DFT results

crystal, system, functional, remark, oxygen-17 quadrupolar coupling C_Q [MHz], quadrupolar asymmetry parameter η_Q
low-density amorphous structure of InGaZnO4 at 4.75 grams per cubic centimetre, "O atom (bonded to 2 Ga and 1 Zn; to 1 In and 2 Ga without the defect; 3.38 Å from the defect) at an O vacancy (charge 0; the missing O was bonded to 1 In and 2 Zn; nearest metals In at 2.0 Å, Zn at 2.2 Å, Zn at 2.6 Å, Ga at 3.1 Å and Ga at 3.3 Å)", DFT-r2SCAN, "such values missed their lab check; a learned potential made the glass; includes a lasting rearrangement of the glass; the sign means little, as η is near 1", 4.20, 0.95